r2SCAN meta-GGA run on BaNiSe2O8 [R-3], Br substituting for O (3-fold site), 1 in 32 finished: lattice constant a = 5.110 Å, lattice constant c = 23.29 Å, mean distance from the doped site to its nearest neighbour = 2.421 Å, change in volume per atom = 6.171 %
SevenNet-0 (machine-learned potential) run on U2Ni3Al [No. 194] finished: volume = 15 Å³ per atom
DFT-LDA run on ZnInAsSe(11-20) surface [No. 160], 12.5 Å film finished: electron affinity = 4.3 eV
r2SCAN meta-GGA run on CaTi2In3Ga [No. 42] finished: density of states within about 0.4 eV of the Fermi level = 0.760 states/eV per atom, shear modulus (Hill average) = 45.63 GPa, Young's modulus (Hill average) = 114.5 GPa, energy of mixing from CaTi2Ga4 and CaTi2In4 in the I4/mmm structure = 18.29 meV/atom, Poisson's ratio (Hill average) = 0.255, longitudinal speed of sound in a polycrystal = 4.726 km/s
DFT (PBEsol) run on RuPSe(010) surface [No. 14], 5.9 Å film finished: calculated band gap = 0.2 eV
DFT (PBEsol) run on Pd2AuSi4 [R-3m], (10-11) surface, 10.0 Å film finished: work function = 4.9 eV
HSE06 hybrid DFT run on Ni4Ga3Ge [No. 146], neutral vacant Ge site (Va_Ge), 32-atom cell, from the pure elements (remark: doubtful: it includes the strain energy of another functional's geometry) finished: defect formation energy = 2.2 eV
HSE06 hybrid DFT run on Ta2RhAl3 [No. 194], substitutional vanadium impurity at the Ta site, 1 in 12 finished: substitution energy = 0.8 eV